Calculated properties

vdW-DF-C09 gives a neutral Rh monovacancy (site 2 of 4) in Sc3Rh7P4 in #12 (28-atom cell, from the pure elements) (remark: doubtful: it includes the strain energy of another functional's geometry) a formation energy E_f of 2.02 eV.

vdW-DF-cx gives a (11-20) slab of Co2NiCu3 in #156 (3.7 Å film) (remark: doubtful: it includes the strain energy of another functional's geometry) an E_surf of 2.74 J m⁻².

GGA-PBEsol predicts that Sr2Au2Sb in #71 has an average DOS within approximately ±0.4 eV of the Fermi level of 0.478 states/eV per atom, an arithmetic mean of the Voigt and Reuss shear moduli of 19.12 GPa, a Young's modulus E in the Hill approximation of 51.39 GPa and a polycrystalline Poisson's ratio ν (Hill average) of 0.344.

PET-OMat-S (machine-learned potential) predicts that a (10-10) slab of La6Co2Ni in #162 (11.9 Å film) has an E_surf of 0.76 J m⁻².

rVV10 gives TaS5 in #11 a softest optical mode frequency at q = 0 (negative if unstable) of 50.79 cm^-1.

r²SCAN gives Ru replacing Zr in orthorhombic calcium zirconate in #62 (1 in 8) a substitution energy E_sub of 7.91 eV.

r2SCAN+D4 predicts that the (100) surface of KLiMgO2 in C2/m (9.3 Å film) has an E_surf of 0.89 J m⁻².

optB88-vdW predicts that a (11-20) slab of LaTaSi3 in #194 (9.3 Å film) has a calculated band gap of 0.00 eV.

HSE predicts that the (100) surface of SrNiGa3 in I4mm (4.3 Å film) has a work function Φ of 3.35 eV.

r²SCAN gives TiIrO4 in I41md an elastic stiffness c44 of 102.4 GPa, a polycrystalline Poisson's ratio ν (Hill average) of 0.344, a polycrystalline longitudinal sound velocity of 6.974 km s⁻¹, a transverse acoustic velocity v_T in polycrystalline form of 3.398 km s⁻¹ and a θ_D from elastic constants of 517.4 K.

HISS predicts that CdHg5STe5 in #8 (remark: doubtful) has a calculated largest energy gap near the Fermi level of 0.290 eV and a calculated occupied-unoccupied gap of 0.290 eV.

HSE12 predicts that a (010) slab of SrBiO2Br in #11 (4.2 Å film) has a calculated direct gap E_g,dir of 4.598 eV.